1. orthorhombic LaCoNi4 (space group Cmmm): r2SCAN meta-GGA energy of formation -0.17 eV/atom; vs expt.: LaCoNi4 (CaCu5 type, P6/mmm): formation enthalpy = -147.3 kJ/mol (298 K)
2. 20 nm of silicon doped with phosphorus to 1×10²¹ cm⁻³ over a background boron concentration of 1×10¹⁸ cm⁻³ following a 0.002 s anneal at 1250 °C: PBEsol sheet resistance 210 Ω/sq, active dopant at the surface 42.6 10¹⁹ cm⁻³
3. monoclinic Tl(BF4)F2 (space group P21/c): r2SCAN+rVV10 energy of formation -2.54 eV/atom
4. MoS2: monolayer MoS2 with 3 Mo removed, structure 095b43: PBEsol energy from the start 0.32 eV
5. orthorhombic KB4CN3 (space group Cmcm): r2SCAN meta-GGA volume 13.5 Å³/atom
6. cubic K3TlI4 (space group Pm-3m): the study of doping limits (r2SCAN+rVV10, against HSE06's band edges) p-type doping limit above the valence-band top -1.13 eV, n-type doping limit below the conduction-band bottom 1.22 eV
7. GaSb with 43% GaAs, doped with 10^19.18 cm⁻³ Be, grown at 400 °C with anion share 0.65: r2SCAN (remark: an upper limit) log10 of the compensating charge per cm³ 12
8. B2 ScPt(111) surface: r2SCAN+rVV10 surface energy 1.71 J/m2
9. tetragonal LaRhAs(110) surface (space group I41md): DFT (PBE) surface energy 0.97 J/m2
10. triclinic CsK5(IO3)6 (space group P1), non-spin-polarized: r2SCAN meta-GGA energy of formation -1.03 eV/atom
11. orthorhombic Ac2Ni2Hg(041) surface (space group Cmmm), non-spin-polarized: r2SCAN+rVV10 surface energy 0.95 J/m2
12. Ba2Ag6S5 (space group P-1), element: Ag, temperature: 600, vacancies: 0: PET-MAD corrected by r2SCAN+rVV10, by classical dynamics log tracer diffusion coefficient of Ag (or its upper limit) at 600 K in the perfect crystal -5.25 log₁₀ of cm²/s, log10 of Ag's ionic conductivity (or its upper limit) at 600 K in the perfect crystal, in dynamics under a potential corrected by DFT -0.28 S/cm, activation energy of Ag's diffusion in the perfect crystal, in dynamics under a potential corrected by DFT 0.17 eV